Calculated properties

tetragonal LiAlSn2P4 in I-4, at 3 GPa; DFT-PBE; atomic volume 22 Å3/atom